Computed values

r2SCAN+rVV10 gives KAg2SbS4 [I-42m] a mass density of 4.26 g/cm^3, a ΔE vs. competing phases of 8 meV per atom and a cohesion energy of 3.27 eV atom⁻¹.
r²SCAN gives KAlH4 [P3] a mass density of 1.12 g/cm^3 and a cohesion energy of 2.53 eV atom⁻¹. Experiment gives KAlH4 (Pnma) a density of 1.24 g/cm³.